DFT results

When HfNbC2 (P-6m2) is calculated with r2SCAN+SOC, the ΔHf is -0.73 eV atom⁻¹.
When LuAg3Br6 (R3) is calculated with DFT-PBEsol, the ΔHf is -1.00 eV atom⁻¹.
We ran vdW-DF3-opt2 on Rb3ClBr2 (P-3m1) and found that its ΔHf is -2.04 eV atom⁻¹.
When GaB4As4Sb (I-4) is calculated with DFT-PBEsol, the ΔHf is 0.06 eV atom⁻¹.
We ran MS-B86bl on SrNi2Sb2 (P-3m1) and found that its ΔHf is -0.38 eV atom⁻¹.
We ran r2SCAN+D3(BJ) on Al2MgSe4 (I-42m) and found that its ΔHf is -1.14 eV atom⁻¹.
We ran vdW-DF-cx on ordered Sr0.5Ca0.5Cd (Amm2) (remark: doubtful: it includes the strain energy of another functional's geometry) and found that its ΔHf is -0.30 eV atom⁻¹.
When MgNa2SiTe4 (I-42m) is calculated with LDA+SOC, the ΔHf is -0.60 eV atom⁻¹.
We ran DFT (LDA) on Ti2HfSe6 (R-3) (remark: doubtful: it includes the strain energy of another functional's geometry) and found that its ΔHf is -1.18 eV atom⁻¹.
We ran DFT (LDA) on Ca2NaKF2Br4 (Amm2) (remark: doubtful: it includes the strain energy of another functional's geometry) and found that its ΔHf is -2.65 eV atom⁻¹.
We ran DFT-HSE06 on Al2Ni3CuHf2 (P-4m2) and found that its ΔHf is -0.57 eV atom⁻¹.
We ran DFT-r2SCAN on ordered GaAs0.6Sb0.4 (Imm2) and found that its ΔHf is -0.34 eV atom⁻¹.
We ran DFT-r2SCAN on AgYSr2F8 (I4/mmm) and found that its ΔHf is -3.80 eV atom⁻¹.
We ran r2SCAN+D3(BJ)-ATM on Na6OTe2 (Fm-3m) and found that its ΔHf is -1.16 eV atom⁻¹.
When Cu2LuLaO2Te2 (P4mm) is calculated with DFT-PBEsol, the ΔHf is -1.83 eV atom⁻¹.
When Al3WTi2 (Cmmm) is calculated with DFT-HSE06, the ΔHf is -0.31 eV atom⁻¹.
We ran DFT-r2SCAN on Ga2Sc2YN5 (I4/mmm) and found that its ΔHf is -1.18 eV atom⁻¹.
When ZnPt4Ba (F-43m) is calculated with DFT-PBEsol, the ΔHf is -0.39 eV atom⁻¹.
When GaIr2Ti (I4/mmm) is calculated with LAK (remark: doubtful: it includes the strain energy of another functional's geometry), the ΔHf is -0.91 eV atom⁻¹.
When Be3HgS2Se2 (Cmm2) is calculated with DFT-HSE06, the ΔHf is -0.76 eV atom⁻¹.
We ran DFT-PBEsol on Rb3PTe4 (I-43m) and found that its ΔHf is -0.56 eV atom⁻¹.
We ran PET-MAD-S 1.6 (machine-learned potential) on NaSrInF6 (P312) and found that its ΔHf is -3.35 eV atom⁻¹.
We ran rVV10 on Nb3ZrS5Te3 (P3m1) and found that its ΔHf is -0.94 eV atom⁻¹.
We ran optB88-vdW on MoNb (Imma) (remark: doubtful: it includes the strain energy of another functional's geometry) and found that its ΔHf is -0.12 eV atom⁻¹.
When AlNbZrC (P-6m2) is calculated with DFT-HSE06, the ΔHf is -0.73 eV atom⁻¹.
We ran DFT (LDA) on ZnRuTi2 (P4/mmm) and found that its ΔHf is -0.48 eV atom⁻¹.
When TiGeO4 (C2/m) is calculated with DFT-PBEsol, the ΔHf is -2.40 eV atom⁻¹.
We ran r2SCAN+D3(BJ)-ATM on Hf2ZrTe3S2Se (Cm) and found that its ΔHf is -1.38 eV atom⁻¹.
When Ga6TiMg (P4/mmm) is calculated with DFT-HSE06 (remark: doubtful: it includes the strain energy of another functional's geometry), the ΔHf is -0.18 eV atom⁻¹.
When CuSrLiCl6 (P312) is calculated with DFT-HSE06, the ΔHf is -1.43 eV atom⁻¹.
We ran PET-OMat-S (machine-learned potential) on Ga3AlAg6Eu2 (P-6m2) and found that its ΔHf is -0.27 eV atom⁻¹.
When Ir4FeGe3 (P4/mmm) is calculated with DFT-r2SCAN (remark: doubtful), the ΔHf is 0.03 eV atom⁻¹.